Task: estimate the r2SCAN on r2SCAN+rVV10 geometries result for intact adsorbed ZnEt2 on trimethylsilylated α-cristobalite SiO₂(101) (2.4 OSiMe3/nm², 2.4 OH/nm²) (θ = 0.61 nm⁻²) (remark: one of several forms of this termination).
Answer: adsorbate-induced vacuum level shift relative to the adsorbate-free surface 0.15 eV